monoclinic AgIn$_2$S$_3$I (Cm, no. 8)
functional: DFT (PBEsol)
frequency of the lowest Γ-point optical mode (negative values denote imaginary frequencies): 21.48 cm^-1

GeVTe3 (R-3), on the lattice of GeCrTe3
functional: r2SCAN+rVV10
frequency of the lowest Γ-point optical mode (negative values denote imaginary frequencies): -49.79 cm^-1

trigonal CaMg$_2$P$_2$ (P-3m1, no. 164)
functional: DFT (PBEsol)
frequency of the lowest Γ-point optical mode (negative values denote imaginary frequencies): 162.8 cm^-1
average electronic part of the relative permittivity: 8.221
orientationally averaged refractive index in the long-wavelength limit: 2.867
signed birefringence (n$_ε$ − n$_ω$): 0.066

hexagonal W$_2$TiMoTe$_8$ (P-6m2, no. 187), +1.5% uniaxial strain along [11-20], other dimensions held
functional: r2SCAN+rVV10
frequency of the lowest Γ-point optical mode (negative values denote imaginary frequencies): 13.43 cm^-1

monoclinic Be$_4$Si$_3$CN$_8$ (C2, no. 5), -2.4% uniaxial strain along [001]
functional: DFT (PBEsol)
frequency of the lowest Γ-point optical mode (negative values denote imaginary frequencies): 187.9 cm^-1
average electronic part of the relative permittivity: 4.593
orientationally averaged refractive index in the long-wavelength limit: 2.143

1T-SnSe2 (P-3m1), +3.38% shear strain between [11-20] and [0001]
functional: HSE06+D3
frequency of the lowest Γ-point optical mode (negative values denote imaginary frequencies): 117.5 cm^-1

rhombohedral ordered In$_{0.8}$Ga$_{0.2}$As$_{0.2}$Sb$_{0.8}$ (R3m, no. 160), at 1.5 GPa
functional: r2SCAN meta-GGA
frequency of the lowest Γ-point optical mode (negative values denote imaginary frequencies): 26.71 cm^-1

tetragonal Ti$_2$MoAu (P4/mmm, no. 123)
functional: DFT (PBEsol)
frequency of the lowest Γ-point optical mode (negative values denote imaginary frequencies): 120.2 cm^-1

trigonal NiCu$_3$Ag$_2$ (P-3m1, no. 164)
functional: EAM (force field)
frequency of the lowest Γ-point optical mode (negative values denote imaginary frequencies): 42.53 cm^-1

Mg3Cu2In (P4/mmm), on the lattice of Mg3Au2In
functional: DFT (PBEsol)
frequency of the lowest Γ-point optical mode (negative values denote imaginary frequencies): 61.48 cm^-1

cubic Ba$_4$PoTe$_3$ (Pm-3m, no. 221), +1.6% biaxial strain in the (001) plane
functional: r2SCAN meta-GGA
frequency of the lowest Γ-point optical mode (negative values denote imaginary frequencies): 38.17 cm^-1
average electronic part of the relative permittivity: 5.391
orientationally averaged refractive index in the long-wavelength limit: 2.322

Sr2Mn2OTe2F2 (I4/mmm), -1.5% uniaxial strain along [110]
functional: HSE06 hybrid DFT
frequency of the lowest Γ-point optical mode (negative values denote imaginary frequencies): 69.96 cm^-1